GeHfTi (P4/mbm), 1 + 1 superlattice / PBEsol / volume: 17 Å^3/atom
ScCu2 (Imma) / PET-OMat-S (machine-learned potential) / volume: 16 Å^3/atom